Sc2SrS4(1 0 0) in Pnma, #62, outermost layer Sr, subsurface S, from the bulk band edges; HSE06; ionization potential: 5.09 eV
C14H14CuN4O8(1 0 0) in P-1, #2, outermost layer H (out of OH), subsurface a half-occupied layer of H, a half-occupied layer of C, C, a half-occupied layer of H, a half-occupied layer of H, N, N, a half-occupied layer of C, C, C, a half-occupied layer of H, H, O (out of OH) and CO, from the bulk band edges; HSE06; ionization potential: 4.78 eV
CaSiP2O8(0 0 1) in C2/m, #12, outermost layer a half-occupied layer of Ca, subsurface O, from the bulk band edges; r²SCAN; ionization potential: 5.08 eV
CuYBaSe3(0 1 0) in Cmcm, #63, outermost layer Ba, subsurface 2 Se, from the bulk band edges; HSE06; ionization potential: 2.91 eV
Hf2Ba3O7(0 0 1) in I4/mmm, #139, outermost layer O, subsurface Ba, from the bulk band edges; HSE06; ionization potential: 4.64 eV
In2S3 in R-3c, (01-12) surface, ending in S over In, from the bulk band edges; HSE06; ionization potential: 6.75 eV
IrCuCa3O6(1 1 -1) in C2/c, #15, outermost layer Ca, subsurface CaO2, from the bulk band edges; r²SCAN; ionization potential: 2.92 eV
Sc2S3(1 0 3) in Fddd, #70, outermost layer Sc2S3, subsurface Sc2S3, from the bulk band edges; r²SCAN; ionization potential: 5.82 eV